We ran PET-OMat-S+D3(BJ) (machine-learned potential) on AlBP2 (space group R3m) (at 2 GPa) and found that its lowest ω$_{opt}$(Γ) (< 0 if imaginary) is 141.9 cm⁻¹, its average lattice thermal conductivity at 300 K is 74.67 W/mK, its κ$_{L}$ perpendicular to c at 300 K is 73.87 W/mK, its κ$_{L}$ along the c axis at 300 K is 76.28 W/mK and its Tr(κ$_{L}$)/3 at 300 K with zero isotopic mass variance is 75.58 W/mK.

When orthorhombic Hf$_{2}$Nb$_{2}$C$_{3}$N (space group Pmmm) is calculated with PBEsol, the lowest ω$_{opt}$(Γ) (< 0 if imaginary) is 133.8 cm⁻¹.

When Pb2Zn2S3Se (space group R3m) is calculated with PBEsol, the lowest ω$_{opt}$(Γ) (< 0 if imaginary) is -26.86 cm⁻¹.

When monoclinic KAgZnS$_{2}$ (space group P2/c) is calculated with PBEsol (remark: doubtful: it relaxed to a cell whose proportions differ from the given one's by over 8%), the lowest ω$_{opt}$(Γ) (< 0 if imaginary) is 27.92 cm⁻¹, the mean clamped-ion dielectric constant is 5.171 and the n$_{avg}$ (long-wavelength limit, mean over directions) is 2.274.

When orthorhombic In$_{5}$NP$_{3}$As (space group Imm2) is calculated with r2SCAN, the lowest ω$_{opt}$(Γ) (< 0 if imaginary) is 46.75 cm⁻¹, the average lattice thermal conductivity at 300 K is 17.30 W/mK and the Tr(κ$_{L}$)/3 at 300 K with zero isotopic mass variance is 17.33 W/mK.

When tetragonal Ni$_{3}$Sn (space group I4/mmm) (-3% biaxial strain parallel to (110)) is calculated with HISS, the lowest ω$_{opt}$(Γ) (< 0 if imaginary) is 176.2 cm⁻¹.

We ran r2SCAN on tetragonal Hf$_{4}$RhZn (space group P4/mmm) (+3% biaxial strain parallel to (001)) and found that its lowest ω$_{opt}$(Γ) (< 0 if imaginary) is 56.53 cm⁻¹.

When rhombohedral Cd$_{4}$HgS$_{4}$Se (space group R3m) is calculated with PET-MAD-S 1.6 (machine-learned potential), the lowest ω$_{opt}$(Γ) (< 0 if imaginary) is 19.60 cm⁻¹, the average lattice thermal conductivity at 300 K is 1.213 W/mK, the κ$_{L}$ perpendicular to c at 300 K is 1.599 W/mK and the Tr(κ$_{L}$)/3 at 300 K with zero isotopic mass variance is 1.238 W/mK.

We ran r2SCAN on AuSbAs (space group P3m1) and found that its lowest ω$_{opt}$(Γ) (< 0 if imaginary) is 80.35 cm⁻¹.

When cubic CaLiYIn (space group F-43m) (constrained to the CaLiScIn lattice) is calculated with HSE12s+SOC, the lowest ω$_{opt}$(Γ) (< 0 if imaginary) is 133.0 cm⁻¹.

We ran PBEsol on PdNiSb (space group F-43m) and found that its lowest ω$_{opt}$(Γ) (< 0 if imaginary) is 140.6 cm⁻¹, its electron-phonon interaction constant lambda is 0.411 and its electron mean free path λ (300 K) is 7.650 nm.

When tetragonal K$_{2}$AlF$_{5}$ (space group P4/mmm) is calculated with PBEsol, the lowest ω$_{opt}$(Γ) (< 0 if imaginary) is 83.72 cm⁻¹, the mean clamped-ion dielectric constant is 1.875, the n$_{avg}$ (long-wavelength limit, mean over directions) is 1.369 and the double refraction (n$_{e}$ − n$_{o}$) is 0.026.

We ran SevenNet-l3i5 (machine-learned potential) on tetragonal HgZrPd (space group P4/nmm) and found that its lowest ω$_{opt}$(Γ) (< 0 if imaginary) is 46.73 cm⁻¹.

When In3GaSe2S2 (space group R3m) (+2% biaxial strain in the (0001) plane) is calculated with PET-OMat-S+D3(BJ) (machine-learned potential), the lowest ω$_{opt}$(Γ) (< 0 if imaginary) is 21.63 cm⁻¹.

We ran PBEsol on tetragonal MgHgZn$_{2}$Te$_{4}$ (space group I-4) and found that its lowest ω$_{opt}$(Γ) (< 0 if imaginary) is 36.21 cm⁻¹.

We ran r2SCAN+D3(BJ) on triclinic Nb$_{2}$TiSnS$_{8}$ (space group P-1) (under uniaxial strain of -1.5% in the [001] direction) and found that its lowest ω$_{opt}$(Γ) (< 0 if imaginary) is 45.31 cm⁻¹.